CoNiSi (Pnma), (001) facet, 10.5 Å thick film
functional: PBEsol
surface energy σ: 2.52 J/m2

LaGa₂Al₄ (Cmmm), (100) facet, 4.2 Å thick film
functional: HSE06
remark: doubtful: it includes the strain energy of another functional's geometry
surface energy σ: 0.92 J/m2